{"formula": "tetragonal InNb2Zr2", "sg": "I4/mmm", "xc": "isotropic Eliashberg theory in r2SCAN", "isotropic Eliashberg T_c [K]": 4.9}
{"formula": "orthorhombic Cd2GaS2Sb(190) slab", "sg": "Cmc21", "xc": "r2SCAN+rVV10", "E_surf [J/m²]": 0.53}
{"formula": "monoclinic CaO8Ta2Th", "sg": "C2", "xc": "r2SCAN, at 300 K with vibrations", "vibrationally corrected r²SCAN volume at 300 K [Å3/atom]": 13.11}
{"formula": "rhombohedral LiS4Sc3", "sg": "R-3m", "xc": "r2SCAN+rVV10", "calculated density [g/cm³]": 3.19, "energy above the convex hull of competing phases [meV/atom]": 26, "crystal binding energy relative to isolated atoms [eV/atom]": 5.42, "density of states at the Fermi level [per eV per atom]": 0.38}
{"formula": "rhombohedral AuB3BiC3CaSc(0001) slab", "sg": "R3", "xc": "DFT-r2SCAN", "E_surf [J/m²]": 1.10}
{"formula": "rhombohedral Au6Ba3Sb8Th3", "sg": "R3", "xc": "r2SCAN+rVV10", "atomic volume [Å3/atom]": 27.2}
{"formula": "orthorhombic NbO8V3", "sg": "Immm", "xc": "r2SCAN+U", "shear modulus [GPa]": 95, "Young's modulus (Y) [GPa]": 253}
{"formula": "orthorhombic BiGeMnO5", "sg": "Pbam", "xc": "r2SCAN+U", "formation energy [eV/atom]": -1.79}
{"formula": "orthorhombic Li3Lu2O5Rb", "sg": "Cmcm", "xc": "HSE06, of the electrons alone, at long wavelengths", "birefringence magnitude": 0.088, "n": 1.795}
{"formula": "monoclinic Al3Be2Mn2Rh5Se16", "sg": "P2/m", "xc": "DFT-r2SCAN", "formation energy [eV/atom]": -0.75}
{"formula": "monoclinic Au2S4SnZn", "sg": "C2/m", "xc": "DFT-r2SCAN", "net magnetic moment μ [μB per atom]": 0.00}
{"formula": "rhombohedral O6Pb2SnTi", "sg": "R3", "xc": "DFT-r2SCAN", "net magnetic moment μ [μB per atom]": 0.00}